Computed values

According to GGA-PBEsol, Pd2NiF8 (palladium nickel fluoride) in C2/m (remark: not the ground state) has an E_f of -1.3 eV per atom. According to rMS-RPBEl, Pt3Au2 in P-3m1 has a density of states within about 0.4 eV of the Fermi energy of 0.959 states/eV per atom. At the MACE-MPA-0 (machine-learned potential) level, Cs2SeTeS in Cc shows an isotropic shear modulus μ (Hill approximation) of 4.85 GPa, a Young's modulus (Voigt–Reuss–Hill average) of 12.63 GPa, a maximum zone-centre vibrational frequency of the computational cell of 348.5 cm⁻¹, a Cs2SeS2–Cs2SeTe2 mixing energy (Cmc21 endmembers as reference) of 9.436 meV per atom, a νH of 0.301 and a polycrystalline longitudinal sound velocity of 2.115 km/s. At the GGA-PBEsol level, a Sn-on-Ni substitution (Sn(Ni)) in nickel(II) aluminate in I41/amd (substituted fraction x = 1/4) shows a density of states within about 0.4 eV of the Fermi energy of 0.368 states/eV per atom, a DOS spin polarization near EF of -84.71 %, a net spin magnetisation per cell of 4.345 μB and a largest atomic spin magnetic moment of 1.311 μB. According to GGA-PBEsol, a neutral S vacancy (5-fold site) in Sr2SiS4 in Ama2 (28-atom cell, from the pure elements) has a formation enthalpy of 3.3 eV. According to HSE06, V5Se3S in Cm has a calculated band gap of 0.0 eV. According to r²SCAN, Sr2NiZn2P3 (strontium nickel zinc phosphide) in P63/mmc has an a of 4.012 angstrom and a c-axis lattice parameter of 23.16 angstrom. According to r²SCAN, intermetallic AgIn4 in I4/m has a density of states within about 0.2 eV of the Fermi energy of 0.434 states/eV per atom. At the r2SCAN+D3(BJ) level, neutral antisite Zn on the Ga sublattice (Zn(Ga)) (site 1 of 3) in intermetallic Ca2Cu3ZnGa4 in P-4m2 (30-site supercell, all Δμ = 0 relative to the elemental phases) (remark: doubtful: it includes the strain energy of another functional's geometry) shows a formation enthalpy of 0.4 eV. At the r2SCAN+rVV10 level, a Ni-on-Pb substitution (Ni(Pb)) in alpha-plumbous oxide in P4/nmm (substituted fraction x = 1/16) (remark: doubtful) shows a ΔE_sub of 1.0 eV. At the r2SCAN+rVV10 level, a Pd-on-Te substitution (Pd(Te)) in α-tellurium(IV) oxide (substituted fraction x = 1/8) (remark: doubtful: it includes the strain energy of another functional's geometry) shows a ΔE_sub of 3.5 eV. According to r²SCAN, the (11-20) surface of PdNi5 in P-6m2 (6.3 Å film) has a surface energy of 2.0 J/m2.